When an Al atom (in CH3AlCl; bonded to C and Cl, and to O of the surface) of reacted AlMe2Cl (split into CH3AlCl (on O) and CH3 (on Si)) on dehydrated a-SiO2 (strained, exposed Si sites, 1.4 free OH nm⁻²) (coverage 0.69 per nm²) is calculated with HSE06 ΔSCF on r2SCAN+rVV10 geometries (remark: its lab check passed, but had no case like this; one small patch, and a learned potential made the glass; the surface is metastable, as it has a lower form; its calibration, in a metal, may not carry over; other products may be lower), the core-level Al 2p3/2 binding energy (from the vacuum level of the adsorbate-free surface, calibrated to one measured line) is 80.91 eV. We ran LAK ΔSCF on r2SCAN geometries on an O atom (neighbours Ga at 1.83 Å (which has 4 O), Zn at 1.98 Å (4 O), In at 2.18 Å (3 O); 3.72 Å from the defect) at an O vacancy (charge 0; the missing O was bonded to 3 In; nearest metals In at 1.9 Å, In at 2.0 Å, In at 3.0 Å, Zn at 3.3 Å and In at 3.6 Å) in low-density a-InGaZnO4 (ρ = 4.75 g/cm³) (remark: not checked against measurements; a learned potential made the glass) and found that its core-level O 1s binding-energy shift (relative to its element's mean in the defect-free film) is -0.51 eV.